r2SCAN+D3(BJ) predicts that a Sb-on-Ti substitution in MAX-phase Ti2GaN (1 out of 16) has a substitution energy of 5.12 eV.

vdW-DF3-opt2 predicts that a Te-on-S substitution (site 1 of 5) in monoclinic Sn3PtS5Se3 (Pm, monoclinic) (1 out of 10) (remark: doubtful: it includes the strain energy of another functional's geometry) has a substitution energy of 0.86 eV.

r²SCAN predicts that a neutral vacancy on the Al sublattice (site 2 of 2) in orthorhombic Sc2GaAl2N5 (Imm2, orthorhombic) (cell size N_atoms = 50) has a net spin moment of the cell of 3 μB and a largest spin moment on one atom of 0.652 μB.

r²SCAN predicts that a neutral vacancy on the Rh sublattice in hexagonal Mg2RhSi (P63/mmc, hexagonal) (relative to the pure elements, supercell of 32 atoms) (remark: doubtful) has a defect formation energy of 3.77 eV.